DFT-PBE run on Ge₂SSe in Pmn2₁ (remark: doubtful) finished: mean electron effective mass = 0.33 m_e
PBEsol+D3(BJ) run on silica (SiO₂) in I4̄ finished: mean electron effective mass = 0.56 m_e; vs expt.: SiO2 (amorphous): electron mass 0.5 m_e (film, tunnelling effective mass, thermally grown thin oxide, Fowler-Nordheim tunnelling)
DFT-PBE run on BaCaTi₂O₆ in Amm2 finished: mean electron effective mass = 0.80 m_e
PBE+D3(BJ) run on SbBN₂ in R3 finished: mean electron effective mass = 1.24 m_e
DFT-PBEsol run on Na₂H₂BiI in Pm finished: mean electron effective mass = 0.12 m_e
DFT-PBEsol run on Ga2GeSiO7 in Cm finished: mean electron effective mass = 0.32 m_e
DFT-PBE run on B2PN, sheet, +1.6% uniaxial strain along a shortest lattice vector (remark: doubtful: the differences between the cells may be largely numerical noise or rounding) finished: mean electron effective mass = 0.56 m_e
DFT-PBE run on cesium selenide (Cs₂Se) in P6₃/mmc, at 1 GPa finished: mean electron effective mass = 0.28 m_e